We ran DD-RSH-CAM on the boron interstitial (B_i) in orthorhombic S3Sb2 (remark: a lower state may be missing; this method missed its lab check) and found that its highest stable charge is 3 e and its lowest stable charge is -1 e.

We ran DD-r2SCAN on Au on Al's site in wurtzite AlN (P63mc) (net spin 2 μB at charge 0 and 1 μB at charge -1) and found that its mass-weighted displacement ΔQ between the charge states (0/-1) is 2.00 amu^½ Å and its largest displacement of an atom between the charge states (0/-1) is 0.12 Å.

We ran optB88-vdW//rev-vdW-DF2 on OH adsorbed on Ir(111) with a precoverage of 7.8 CO nm⁻² (1.03 nm² surface supercell) (remark: the same calculation in rev-vdW-DF2 missed its lab check on clean surfaces) and found that its formation energy (against H2O(g) and H2(g)) is 0.40 eV and its change in adsorption energy from the clean surface (positive if weaker) is 0.22 eV.

We ran r2SCAN meta-GGA on an In atom (bonded to 5 O; 3.53 Å from the defect) at an O vacancy holding two H (charge 0; as two H on metals; the missing O was bonded to 4 In; nearest metals In at 2.0 Å, In at 2.2 Å, In at 2.3 Å, In at 2.4 Å and In at 3.3 Å) in amorphous form of In2O3 (remark: such values missed their lab check, which had only other elements; a learned potential made the glass) and found that its quadrupole coupling C_Q of ¹¹⁵In is 240 MHz and its field-gradient asymmetry η is 0.41.

When a sulfur atom occupying a silicon lattice site (S_Si) in 4H-CSi (4H polytype, charge 0, Cs symmetry, local vibrational mode: the 2nd highest of 4 found about its light atoms, mostly of atoms other than the defect's S, in a phonon gap) is calculated with RPBE at r2SCAN's lattice (remark: its lab check passed, but had no case like this), the harmonic wavenumber is 696 cm-1.

We ran PBEsol (partly with r2SCAN force constants) + T-matrix and Boltzmann transport on a manganese atom occupying a gallium lattice site (Mn_Ga) in beta-Ga2O3 (C2/m, No. 12) (octahedrally coordinated Ga site, q = 0, 4 unpaired electrons, averaged over crystal directions) (remark: the same calculation in r2SCAN missed its lab check; leaves out scattering by the defect's spin or reorientation) and found that its lattice thermal conductivity at 300 K (1e17 defects/cm³) is 17.0 W/(m K), its lattice thermal conductivity at 300 K (1e18 defects/cm³) is 17.0 W/(m K), its lattice thermal conductivity at 300 K (1e19 defects/cm³) is 16.9 W/(m K), its lattice thermal conductivity at 300 K (1e20 defects/cm³) is 16.2 W/(m K) and its lattice thermal conductivity at 300 K (1e21 defects/cm³) is 12.1 W/(m K).

When the band of the antisymmetric Hf-O stretch of O bonded to Hf and Zr (mixed with the Zr-O stretch of O bonded to Hf and Zr; antisymmetric Zr-O stretch of O bonded to Hf and three Zr; 2 modes per cell) at the reacting site after the step O-H* + O-HfCl3* → (O)2HfCl2* + HCl (earlier: HfCl4 binds at O-H and loses Cl as HCl) on hydroxylated (-111)-oriented monoclinic ZrO2 surface with 4.5 × 10¹⁴ bridging OH/cm² (1.3 nm² supercell) is calculated with r2SCAN+rVV10 (remark: such values missed their lab check in r2SCAN+rVV10; the product may have lower forms; less sure, as it couples to atoms that were held), the harmonic wavenumber of the band's lowest mode is 525 cm-1, the harmonic wavenumber of the band's highest mode is 559 cm-1, the harmonic wavenumber (as seen by a field normal to the surface) is 536 cm-1 and the harmonic wavenumber (as seen by a field parallel to the surface) is 554 cm-1.

When a Ga atom (bonded to 4 O and 1 H; to 5 O without the defect; 1.79 Å from the defect) at an O vacancy holding two H (charge +2; as one H on metal and a hydroxyl; the missing O was bonded to 3 Ga; nearest metals Ga at 1.9 Å, Ga at 2.0 Å, Ga at 2.1 Å, Zn at 3.0 Å and Ga at 3.1 Å) in amorphous Ga-Zn-O with Ga:Zn = 5:1 is calculated with LAK on r2SCAN geometries (remark: such values missed their lab check; a learned potential made the glass; the sign means little, as η is near 1), the quadrupole coupling C_Q of ⁷¹Ga is -32.7 MHz.

We ran RPBE//rev-vdW-DF2 on Ru(Me-amd) adsorbed on Ru(10-15) precovered with 13.3 O per nm² (1.35 nm² cell, Me-amd: N,N'-dimethylacetamidinate) (remark: the same calculation in rev-vdW-DF2 missed its lab check on clean surfaces; the layer rearranges into a higher form than its reference, and a lower one may exist; the search may have missed a lower arrangement of the layer; it binds differently on the clean surface) and found that its change in adsorption energy from the clean surface (positive if weaker) is 1.96 eV.

We ran ωB97X-D3(BJ) on the gas-phase protolysis Si(CH3)3(N(CH3)2) + HBr → SiBr(CH3)3 + HN(CH3)2 and found that its Si-Br distance (new bond in the first product) is 2.24 Å, its Si-Br Mayer bond order (new bond in the first product) is 1.06, its Hirshfeld charge on the Si in the first product is 0.37 e, its H-N distance (new bond in the second product) is 1.01 Å and its H-N Mayer bond order (new bond in the second product) is 0.98.

We ran HSE06 hybrid DFT on a silver atom occupying a gallium lattice site (Ag_Ga) in AsGa (minimum-energy configuration at every charge state) and found that its relaxation volume (charge -1, Fermi level at the valence band top) is 5.9 Å³, its relaxation volume (charge -1, Fermi level at the conduction band bottom) is -12.9 Å³, its slope of the formation energy with tensile biaxial strain in the (001) plane (charge -1, Fermi level at the valence band top) is -30 meV/%, its slope of the formation energy with tensile strain under uniaxial stress along [110] (charge -1, Fermi level at the valence band top, minimum over orientations) is -39 meV/% and its slope of the formation energy with tensile strain under uniaxial stress along [110] (charge -1, Fermi level at the valence band top, maximum over orientations) is 9 meV/%.

We ran DFT (PBEsol) on an isolated Mo adatom at the A-type step (square microfacet) of Os(0001) and found that its energy at the step's foot relative to the terrace is -1.513 eV.

We ran rev-vdW-DF2 on an ordered monolayer of the alcohol C10H5F17O (R-OH → RO* + H*, R = 1H,1H,2H,2H-perfluorodecyl, H* on a surface anion) on bare anatase TiO2(101) slab (surface density 2.07 molecules per nm², 2 in each cell) (remark: this kind of calculation missed its lab check) and found that its monolayer thickness (from the uncoated surface's top atom to the molecules', not counting H) is 8.7 Å.

We ran HSE06 on r2SCAN geometries on an O atom (bonded to 2 In and 1 Ga; 2.98 Å from the defect) at an O vacancy holding two H (charge 0; as two H on metals; the missing O was bonded to 4 In; nearest metals In at 2.2 Å, In at 2.2 Å, In at 2.3 Å, In at 2.4 Å and Ga at 3.7 Å) in amorphous In-Ga-O with In:Ga = 2:1 (remark: such values missed their lab check; a learned potential made the glass; the sign means little, as η is near 1) and found that its quadrupole coupling C_Q of ¹⁷O is 4.51 MHz.

We ran r2SCAN meta-GGA on interstitial F at the coincidence interface of tetragonal MoSi2(110) with Ru(0001) (one solute atom per 1.24 nm², matched at 7:19 surface cells, rotated by 4.2°, Ru strained by 1.6% and 1.3%) (remark: this method missed its lab check; an idealized interface, with no sites tried inside the Ru; the conductor would break within itself first) and found that its Rice-Wang change in the work of separation per solute atom (negative if embrittling) (solute on the Ru fracture surface) is -3.33 eV and its change in the work of separation per area (solute on the Ru fracture surface) is -0.43 J/m².

When a hydrogen–titanium defect pair (H_i–Ti_Mg) in MgO (charge +1, C3v symmetry, atom: the defect's H, with 1 Ti, 3 Mg and 3 O as neighbours) is calculated with r2SCAN meta-GGA, the single-atom (Einstein) wavenumber (stiffest axis, with all other atoms held) is 2104 cm-1, the single-atom (Einstein) wavenumber (middle axis, with all other atoms held) is 1455 cm-1 and the single-atom (Einstein) wavenumber (softest axis, with all other atoms held) is 1453 cm-1.

We ran HSE06 ΔSCF on r2SCAN geometries on Cl on Te's site next to Na on Cd's site in zinc-blende CdTe (F-43m) (charge 0, atom: Na with 1 Cl at 2.69 Å and 3 Te at 3.03 to 3.04 Å, part of the defect) (remark: such values missed their lab check, which had only other elements) and found that its core-level Na 1s binding-energy shift (relative to Na on Cd's site at charge -1) is 1.13 eV.

We ran r2SCAN ΔSCF on r2SCAN+rVV10 geometries on a C atom (bonded to H, 2 C and Ru; one of 4 alike) of intact adsorbed tricarbonyl(1,3-cyclohexadiene)ruthenium on clean (110) surface of molybdenum (adsorbed at an areal density of 0.89/nm²) (remark: not checked against measurements; a charge-transfer final state, so the main line may lie higher) and found that its core-level C 1s binding-energy shift (relative to C bonded to H, 2 C and Ru in gaseous Ru(chd)(CO)3, a mean over 4 such atoms, after adding the adsorbate-free surface's work function) is -1.87 eV and its final-state (screening) part of the C 1s shift (relative to C bonded to H, 2 C and Ru in gaseous Ru(chd)(CO)3, a mean over 4 such atoms, after adding the adsorbate-free surface's work function) is -2.25 eV.

When a phosphorus–gallium defect pair (P_Si–Ga_Si) in low quartz (O2Si) (charge +1, spin 1/2, about C1 symmetry, nucleus: Si with 4 O at 1.60 to 1.64 Å, 3.87 Å from the atom with the most spin) is calculated with PBEsol on HSE06 geometries (remark: HSE06, which gave the structure, may spread the hole too far), the net spin on the atom (in its Voronoi cell) is -0.001 electrons.

When the hydrogen interstitial (H_i) in 2H-S2W (P6_3/mmc, No. 194) (total magnetic moment 1 μB for q = 0 and 0 μB for q = -1) is calculated with r2SCAN meta-GGA (remark: from an extrapolated curve; such barriers missed their lab check, and real ones can be far lower), the classical capture barrier from the configuration-coordinate curves (electron capture at charge 0) is 0.02 eV.

When a polar orthorhombic Hf0.5Zr0.5O2(111) thin film (space group Pca2_1) with platinum (111) top and bottom electrodes shorted together (6 cation planes thick, ordered alloy, fcc Pt strained to fit the film, abrupt single-domain model, polarization counted from cubic fluorite, with 1/2 O removed and 1/2 N added for each outermost cation at its top interface, polarized away from the top interface) is calculated with PBEsol with a finer k-mesh on r2SCAN+rVV10 geometries (remark: the same calculation in HSE06 missed its lab check), the electron barrier (interface that the polarization points away from) is 1.80 eV, the electron barrier (interface that the polarization points toward) is 2.03 eV, the hole barrier (interface that the polarization points away from) is 2.23 eV and the hole barrier (interface that the polarization points toward) is 2.00 eV.

When a surface Ta atom (bonded to 5 N, and to Sn of the adsorbate; 0.7 Å below the adsorbate-free surface's top heavy atom) beside reacted Sn(NMe2)4 (split into C6H18N3Sn (on Ta) and C2H6N (on Ta)) on clean (100) facet of the cubic polymorph of TaN (distorted structure) (adsorbed at an areal density of 0.65/nm²) is calculated with PBEsol ΔSCF on r2SCAN+rVV10 geometries (remark: its lab check passed, but had no case like this; the thin slab distorts; the surface is metastable, as it has a lower form; the slab is probably too thin, so it may be 0.4 eV off; its calibration, in a metal, may not carry over; other products may be lower), the core-level Ta 4f7/2 binding energy (from the Fermi level, calibrated to one measured line) is 23.61 eV.

We ran r2SCAN molecular dynamics on one impact of a neutral 25 eV Ne atom on bare Cu(111) slab (target at 0 K, bombarded at normal incidence, line of incidence 0.71 and 1.90 Å from two Cu atoms in the top surface plane, depth zero at the highest host atom, negative on the vacuum side) (remark: the pseudopotentials make the closest collision's repulsion too low; one trajectory, not a mean) and found that its distance from the projectile to its nearest atom (at 0.8 fs) is 3.50 Å, its distance from the projectile to its nearest atom (at 5 fs) is 2.86 Å, its distance from the projectile to its nearest atom (at 9.3 fs) is 2.24 Å, its distance from the projectile to its nearest atom (at 13.6 fs) is 1.64 Å, its distance from the projectile to its nearest atom (at 18.7 fs) is 1.23 Å and its distance from the projectile to its nearest atom (at 19.9 fs) is 1.24 Å.

We ran r2SCAN+rVV10 on SiHCl3 adsorbed at a hydroxylated wurtzite ZnO(0001) surface bearing 5.6 OH in bridging sites per nm² (not dissociated, surface concentration 0.92E14 cm-2) (remark: not checked against measurements; the slab has an unscreened polarization field; at best metastable, as a reacted form is lower in r2SCAN+rVV10; a bond of the surface opens) and found that its adsorption energy (negative if bound) is -1.79 eV.

We ran r2SCAN+rVV10 on a Cl atom (in ClMoO2; bonded to Mo) of the adsorbed product of the step MoO2Cl2 → MoO2Cl* + Cl* on clean (111) surface of nickel (adsorbed at an areal density of 1.20/nm²) (remark: the product may have lower forms) and found that its bond length Cl-Mo is 2.27 Å and its height above the adsorbate-free surface's top heavy atom is 3.6 Å.

When the dissociation of adsorbed IrF6 into adsorbed IrF5 and adsorbed F on the Si-terminated (011) surface of IrSi (b < a < c setting) precovered with 7.6 Cl per nm² (1.57 nm² surface supercell) is calculated with r2SCAN+rVV10//rev-vdW-DF2 (remark: the same calculation in rev-vdW-DF2 missed its lab check on clean surfaces' barriers; the barrier may be too high, as the path starts above the reactants' lowest state; the layer rearranges into a higher form than its reference, and a lower one may exist; the saddle is mainly another motion than the bond's breaking), the activation barrier from the adsorbed reactant is 0.30 eV.

We ran r2SCAN-D4//ωB97X-D3(BJ) on the gas-phase proton-transfer reaction SnCl2 + CH3CH2OH → Sn(CH3CH2O)Cl + HCl and found that its reaction enthalpy at 298 K is 46.6 kJ/mol.

When Th diffusion along the coincidence interface of Ir(111) with N-terminated wurtzite AlN(000-1) (domain-matched at 4:3 surface unit cells, 30° twist, AlN carrying strains of 1% and 1%) is calculated with r2SCAN meta-GGA (remark: this method missed its lab check; an idealized interface), the migration barrier of the pair of substitutional Th and a vacancy on Ir sites (along [-101]) is 3.24 eV and the migration barrier of the pair of substitutional Th and a vacancy on Ir sites (along [1-21]) is 3.24 eV.

We ran r2SCAN with HSE06 band edges on a chromium atom occupying an aluminum lattice site (Cr_Al) in Al7BN8 (Cm, No. 8) (ordered alloy, Wyckoff position 4b, coordinated by 4 N at an average distance of 1.90 Å) (remark: less sure for a partly filled d or f shell; the host's gap may be too narrow; this method missed its lab check) and found that its transition level above valence band (-1/-2) is 4.56 eV and its transition level below conduction band (-1/-2) is 0.52 eV.

We ran harmonic transition-state theory on rev-vdW-DF2 on the reaction SiH3CH3* → CH3* + SiH3* on Si-terminated C54-TiSi2(111) precovered with 17.6 Ti per nm² (1.36 nm² cell) (remark: this method missed its lab check on clean surfaces' barriers; the barrier may be far too high, as the path may not begin at the reactant's lowest pose; the program warned about an electronic state; the path may rise further; only an estimate, as no saddle converged; further bonds break past the saddle) and found that its log10 of the reaction probability per collision from the gas (300 °C) is 0.0.

When the reaction O-H* + ZnEt2 → O-ZnEt* + C2H6 (first ligand exchange) on OH- and H-capped Si0.5Ge0.5(100) (OH on the Si, H on the Ge of each dimer, on alternate sides of the row) (surface cell area 1.22 nm²) is calculated with transition-state theory on ωB97M-V//r2SCAN+rVV10 (remark: r2SCAN+rVV10 missed its lab check on barriers; one random arrangement of the alloy), the log10 of the rate of crossing the barrier in s⁻¹ (from the gas at 1 Torr, per free site, 100 °C) is -2.0, the log10 of the rate of crossing the barrier in s⁻¹ (from the gas at 1 Torr, per free site, 200 °C) is -1.7, the log10 of the rate of crossing the barrier in s⁻¹ (from the gas at 1 Torr, per free site, 300 °C) is -1.4, the log10 of the rate of crossing the barrier in s⁻¹ (from the gas at 1 Torr, per free site, 400 °C) is -1.2, the log10 of the rate constant of crossing the barrier in s⁻¹ (from the adsorbed state, 100 °C) is 0.6 and the log10 of the rate constant of crossing the barrier in s⁻¹ (from the adsorbed state, 200 °C) is 3.2.

We ran HSE06 ΔSCF on r2SCAN+rVV10 geometries on a C atom (bonded to N and 3 C) of intact adsorbed Ta(NtBu)(NEt2)3 on bare β-Si3N4(0001) (coverage 0.67 per nm²) (remark: its lab check passed, but had no case like this; the surface is metastable, as it has a lower form) and found that its core-level C 1s binding energy (from the vacuum level of the adsorbate-free surface, calibrated to one measured line) is 291.91 eV.